formula	space group	case	theory	remark	result
WSi2	I4/mmm	(103) surface plane, C11b crystal cleaved between atomic layers separated by 2.00 Å, 16.2 Å slab ending in W and Si at both top and bottom, after relaxation in the 1×1 cell, Si atom 2.06 Å deeper than the outermost atom	r²SCAN	-	outward relaxation relative to the bulk-terminated position 0.00 angstrom; magnitude of the lateral shift from the unrelaxed bulk position 0.00 angstrom; partial charge from Bader analysis 0.03 e; shortest silicon-tungsten distance 2.522 angstrom
bare NiAl(110)	-	H2 adsorbed, 0.92 nm² cell	optB88-vdW//r2SCAN+rVV10	not checked against measurements	non-dissociative adsorption energy (negative if bound) 0.17 eV
4H-SiC	-	Ti_Si-Va_Si associate, 4H structure, defect charge -2, electron spin 1, one hexagonal and one quasicubic Si lattice site, nearly Cs-symmetric	DD-PBE0 on HSE06 geometries	such values missed their lab check; not corrected for spin contamination; values under 150 MHz may be the supercell's	axial ZFS D_SS from the spin-spin interaction alone 1868 MHz; unsigned ZFS E value (electron spin dipolar term only) 19 MHz
InGaZnO4 in the amorphous phase	-	In atom (with a share of the trapped electrons; neighbours O at 2.13, 2.21, 2.32 and 2.35 Å; nearest metal Zn at 2.89 Å; 3.44 Å from the defect) at an O vacancy holding one H (charge -1; as H on metal; the missing O was bonded to 1 In, 1 Ga and 2 Zn; nearest metals Ga at 1.7 Å, Zn at 2.0 Å, Zn at 2.4 Å, In at 3.1 Å and Ga at 3.2 Å)	LAK on r2SCAN geometries	such values missed their lab check, which had only other elements; a learned potential made the glass; it may ionize in a larger cell; metals trap two of the electrons, and in HSE06 such forms are almost never as stable as charge +1	¹¹⁵In quadrupolar coupling constant C_Q -193 MHz; asymmetry η_Q of the quadrupole coupling tensor 0.51
Na single atom on a free-standing 1H-WSe2 monolayer with a single O-for-Se substitution in the top Se layer	-	-	r2SCAN+rVV10	this method missed its lab check	E_b at the lowest-energy site, relative to the free atom (positive = bound) 1.28 eV; energy of the transition state for crossing the sheet, with the free atom as zero 4.49 eV; energy change on moving one Na atom from the bulk to its most stable site -0.15 eV; ΔE_TS for passing through the sheet (ref. bulk Na) 5.62 eV; relative energy of the deepest site (zero: adatom on pristine sheet) -0.48 eV; ΔE_TS for passing through the sheet (ref. adatom on pristine sheet) 5.29 eV
zinc-blende GaAs	F-43m	Sn migration by the interstitial mechanism, path: the lowest for long-range travel, charge +2	GGA-PBEsol	-	migration barrier E_m 1.08 eV
single Mo adatom on diamond(111), with one H on each top C atom	-	-	GGA-PBEsol	the same calculation in r2SCAN+rVV10 missed its lab check on metal adatoms; the adatom is metastable, as it's lower once it enters or rearranges the surface; it has partly or wholly broken a bond of the surface	adsorption energy referenced to the isolated gas-phase atom (negative if bound) -0.622 eV
rutile TiO2	-	(101) film strained 50% of the way to the lattice of WO2, space group P1	r2SCAN+rVV10	not checked against measurements; its symmetry isn't settled	avg. bond distance for Ti 1.958 angstrom; d_min of Ti bonds 1.879 angstrom; Ti-site ECoN 5.7; maximum Ti displacement from the ideal position 0.12 angstrom; maximum O displacement from the ideal position 0.04 angstrom